Formula; Space group; Method; Formation enthalpy [eV/atom]
MgCdZnO3; P3m1; MACE-MPA-0 (machine-learned potential); -1.78